Simulation summary

Task: estimate the GGA-PBEsol result for the band of the C-C stretch of CH bonded to two C and Hf (one mode per cell) at the reacting site before the step O-H* + (O)2Hf(C5H5)(NMe2)* → (O)3Hf(C5H5)* + HNMe2 (earlier: HfCp(NMe2)3 binds at O-H and loses NMe2 as HNMe2, then the grafted group loses NMe2 as HNMe2 to another O-H) on amorphous SiO2 with 4.1 OH/nm² (1.5 nm² cell) (remark: such values missed their lab check in r2SCAN+rVV10; one small patch, and a learned potential made the glass).
Answer: harmonic wavenumber 1133 cm-1

Task: estimate the r2SCAN-D4/SMD//B3LYP-D4 result for Si–Ge bond cleavage in Si(GeH3)3-GeH3 (a cluster model of SiGe) by aqueous F⁻ in the presence of NH4⁺ (3 further explicit waters, etchant at 1 mol/L, its parts already together, associative path) (remark: this method missed its lab check).
Answer: ΔGPC relative to isolated reactants (T = 25 °C) 20.2 kJ/mol

Q: What does r²SCAN give for a tungsten dopant on a silicon site in TiSi2 (titanium disilicide) (No. 63) (the lowest of the inequivalent sites, rich limits set by the pure elements or spontaneous vacancies, ignoring other compounds) (remark: not checked against measurements)?
A: The W impurity formation energy in the Ti-rich limit, referenced to bulk W is 1.07 eV and the W impurity formation energy in the Si-rich limit, referenced to bulk W is 1.77 eV.

Q: What does r2SCAN with a full core hole give for a random O atom in a-GaZnO (Ga:Zn = 2:1) (defect-free) (remark: such values missed their lab check; a learned potential made the glass)?
A: The 1-standard-deviation spread in the center of gravity of the O K-edge absorption spectrum over 64 sites is 0.20 eV, the E_centroid (O K-edge XAS, 528–548 eV, 1 eV broadening, calibrated to expt. ZnO peak, avg. of the 30 sites bonded to 2 Ga + 1 Zn) is 538.74 eV, the E_centroid (O K-edge XAS, 528–548 eV, 1 eV broadening, calibrated to expt. ZnO peak, avg. of the 4 sites bonded to 2 Ga + 2 Zn) is 538.76 eV, the O K-edge XAS centroid (528–548 eV, 1 eV broadening, calibrated to the measured ZnO peak, averaged over the 18 O sites bonded to 3 Ga) is 538.85 eV, the E_centroid (O K-edge XAS, 528–548 eV, 1 eV broadening, calibrated to expt. ZnO peak, avg. of the 7 sites bonded to 1 Ga + 2 Zn) is 538.68 eV and the E_centroid (O K-edge XAS, 528–548 eV, 1 eV broadening, calibrated to expt. ZnO peak, avg. of the 4 sites bonded to 1 Ga + 3 Zn) is 538.64 eV.

Q: What does ωB97X-D3(BJ) give for the post-reaction complex of the ligand exchange Al(C2H5)3 + SiCl(CH3)3 → Al(C2H5)2Cl + Si(CH2CH3)(CH3)3 in the gas phase (singlet)?
A: The molar entropy at 298 K and 1 bar referenced to the isolated reactants is -165.8 J/(mol K) and the sum of Hirshfeld charges on the atoms of the first reactant is 0.11 e.

Task: estimate the rev-vdW-DF2 result for the band of the O-H stretch of hydrogen-bonded OH bonded to two Al (the lower in wavenumber of 2 such; one mode per cell) at the reacting site after the step O-H* + Si(nPr)Cl3 → O-Si(nPr)Cl2* + HCl on hydroxylated α-Al2O3(0001) surface with 15.3 bridging OH groups per nm² (1.4 nm² cell) (remark: the product may have lower forms).
Answer: mean bond distance of the stretching bonds 0.976 Å

Task: estimate the B3LYP-D4/C-PCM result for the aqueous oxidation of the Si-Si bond of SiF3-SiH2BH3⁻ (a cluster model of boron-doped silicon) by peracetic acid (3 further explicit waters, etchant at 1 mol/L, multistep oxidation) (remark: this method missed its lab check).
Answer: rise in G at 25 °C evaluated between the same two points as the ωB97M-V barrier 48.9 kJ/mol

Task: estimate the PBEsol ΔSCF on r2SCAN+rVV10 geometries result for a C atom (in a molecule with no bond to the surface; bonded to 2 O and C) of intact adsorbed acetic acid on a-Si3N4 surface at coverages of 4.3 nm⁻² for NH2 and 4.3 nm⁻² for NH (coverage 0.86 per nm²) (remark: not checked against measurements; one small patch, and a learned potential made the glass; the surface is metastable, as it has a lower form; less sure, as electrons probably drifted into a level that the hole pulls down).
Answer: chemical shift ΔEb of the carbon 1s binding energy relative to carbon bonded to 2 oxygen atoms and to carbon in AcOH vapour -2.38 eV

Q: What does HSE06 + Boltzmann transport with a constant mean free path give for La3Cd2As6 (No. 12) (r2SCAN structure, axes b < c < a) (remark: the same calculation in r2SCAN missed its lab check; the mean Hall coefficient's sign depends on the scattering that is assumed; so anisotropic that a polycrystal's value can lie far from the mean; numerically unsure, as it hardly conducts in one direction)?
A: The ordinary Hall coefficient R0 in the weak-field limit at 295 K, averaged over directions (negative for electron-like carriers) is -18.1 ×10⁻¹⁰ m³/C.

Task: estimate the rev-vdW-DF2 with HSE06 band edges result for a beryllium dopant on an indium site in InAlP2 (No. 115) (with the pure elements as reservoirs) (remark: not checked against measurements).
Answer: ΔHf (EF = E_VBM + Eg/2) -0.21 eV and ground-state defect charge for EF − EV = Eg/2 -1 e

Q: What does PBEsol on r2SCAN+rVV10 geometries give for a wurtzite-phase Al0.67Sc0.33N (0001) layer between two grounded Ti-terminated TiN (111) contacts (8 cation planes thick, ordered alloy with zigzag chains of the rarer cation, rock-salt TiN strained to fit the film, abrupt single-domain model, with Ru in place of the metal of the electrode's first plane at its top interface) (remark: not checked against measurements; the electrode is strained by up to 5.6%; an electrode reconstructed; such voltages were far off in lab checks, mostly with the wrong sign)?
A: The internal bias voltage at zero displacement field (top minus bottom electron barrier height) is 0.50 V.

Task: estimate the HSE06-D3(BJ)//r2SCAN+rVV10 result for the etch step (*Si)(*SiH)2Si(NH2) + H2O(g) → (*Si)(*SiH)Si(NH2)(OH) + *SiH2 (H2O breaking the Si-Si chain bond) on H/Si(110) at a coverage of one H on every top-layer Si atom (1.25 nm² cell) (remark: r2SCAN+rVV10 missed its lab check on barriers).
Answer: ΔE‡ relative to the adsorbed reactants 2.34 eV, transition-state energy relative to the separated reactants 2.05 eV and reverse barrier height 1.62 eV

Task: estimate the HSE result for interstitial H near the interface of Al2O3 on Ge(001) (0.3 Å into the Ge from interface 2, the lower (001) face of Ge against Al2O3, bonded to 1 O at charge +1, bonded to 1 O at charge -1, Fermi level at the VBM of Ge, against H2 molecules) (remark: one site in one model; the H stays a proton, with its electrons on the stack's own atoms; its depth differs with its charge; not checked against measurements).
Answer: E_f (q = -1) 0.25 eV

Task: estimate the TASK result for Zn on Hf's site near the interface of amorphous HfO2 on amorphous InGa3Zn2O8 (2.5 Å into the amorphous HfO2 from interface 2, at a site bonded to 6 O) (remark: one site in one model; includes a wider rearrangement of the stack; involves a charge at which the stack's own anions bond to each other; the same calculation in HSE06 missed its lab check).
Answer: effective U for charge state +2 0.62 eV

Task: estimate the HSE06 (relaxed in HSE06) + transition-state theory with r2SCAN prefactors result for H interstitial in 1:2:1 (In:Ga:Zn) amorphous In-Ga-Zn oxide (171-atom sample no. 3) (remark: a learned potential made the glass; the activation energy is too high, to judge by measurements).
Answer: log D (base 10, D in cm²/s) for the +1 charge state at 100 °C -17.7, log D (base 10, D in cm²/s) for the +1 charge state at 200 °C -14.1 and log D (base 10, D in cm²/s) for the +1 charge state at 300 °C -11.8

Q: What does r2SCAN+rVV10 give for co-substituted antipolar Pbca-ZrO2 with Sc at a cation fraction of 6.25% and H at an anion fraction of 3.12% (stress-free, one quasi-random Zr30Sc2O62H2 cell)?
A: The average Bader charge per Sc atom is 2.11 e, the average Bader charge per Zr atom is 2.68 e, the average Bader charge per O atom is -1.35 e and the average Bader charge per H atom is -0.65 e.

Q: What does LAK on r2SCAN geometries give for a Zn atom (bonded to 4 O; 3.26 Å from the defect) at interstitial H (charge -1; as H on metal; nearest metals Zn at 1.7 Å, Ga at 1.9 Å, Zn at 2.1 Å, Ga at 2.4 Å and Zn at 2.9 Å) in amorphous multicomponent oxide with In, Ga and Zn cations in a mole ratio of 1:3:6 (remark: such values missed their lab check; a learned potential made the glass; usually not the lowest form at this charge; the sign means little, as η is near 1)?
A: The ⁶⁷Zn quadrupolar coupling constant C_Q is 7.3 MHz.

Task: estimate the harmonic transition-state theory on optB88-vdW//rev-vdW-DF2 result for the reaction Ir(cod)(Cp)* → Ir(cyclo[CCHCHCHCH])(cod)* + H* on Ir(211) precovered with 7.7 O per nm² (1.82 nm² cell, cod: 1,5-cyclooctadiene) (remark: the same calculation in rev-vdW-DF2 missed its lab check on clean surfaces' barriers; the barrier may be too low, as DFT didn't follow the whole path; any barrier to entering the layer is left out; may be too fast, as any rise to the separated fragments isn't counted).
Answer: base-10 logarithm of the reaction probability per incident gas molecule at 300 °C, if not blocked by the layer 0.0

Task: estimate the HSE06 on r2SCAN geometries result for an O atom (bonded to 4 Zn; 3.52 Å from the defect) at interstitial H (charge +1; as a hydroxyl; nearest metals Zn at 2.4 Å, Zn at 2.5 Å, Zn at 2.6 Å, Zn at 2.8 Å and Zn at 2.8 Å) in a-GaZnO (Ga:Zn = 1:5) (remark: such values missed their lab check; a learned potential made the glass).
Answer: C_Q (e²qQ/h) of ¹⁷O -0.61 MHz

Q: What does PBEsol on HSE06 geometries give for the beryllium–phosphorus complex (Be_Ga–P_N) in α-gallium nitride (charge 0, spin 1/2, about Cs symmetry, nucleus: Ga with 3 N at 1.92 to 1.94 Å and 1 P at 2.24 Å, 2.24 Å from the atom with the most spin, mean of 2 alike)?
A: The ∫(ρ↑ − ρ↓) dV over the atom's Voronoi cell is 0.013 electrons.

Q: What does rev-vdW-DF2 give for outward S diffusion at stepped Rh(211) (1.4 S atoms/nm², from its most stable site up to 2.15 Å deep to that on the surface) (remark: not checked against measurements; a host atom moved far off its site; the saddle leads to a state with a displaced host atom)?
A: The effective barrier for the overall process, ZPE not included is 0.23 eV.

Q: What does HSE give for an O vacancy near the interface of orthorhombic HfO2(100) on amorphous SiO2 (3.3 Å into the amorphous SiO2 from interface 2, at a site bonded to 2 Si) (remark: one site in one model; this method missed its lab check)?
A: The effective U for charge state +1 is -1.38 eV.

Q: What does HSE06 on r2SCAN geometries give for a Ga atom (bonded to 4 O; 3.44 Å from the defect) at interstitial H (charge +1; as a hydroxyl; nearest metals Ga at 2.4 Å, Ga at 2.5 Å, Ga at 2.7 Å, Ga at 3.1 Å and Ga at 3.4 Å) in amorphous Ga-Zn oxide (Ga:Zn = 5:1) (remark: such values missed their lab check; a learned potential made the glass; includes a lasting rearrangement of the glass)?
A: The ⁷¹Ga quadrupole coupling constant (C_Q) is 8.5 MHz.

Q: What does rev-vdW-DF2//r2SCAN+rVV10 give for the reaction Co(NH3)* + 2 Cl* → CoCl2(NH3)(g) at the added Co atom (originally bonded to 4 Cl) on CoCl2(10-14) with one added CoCl2 unit (1.49 nm² cell) (remark: not checked against measurements)?
A: The desorption energy of the volatile etch product is 1.62 eV.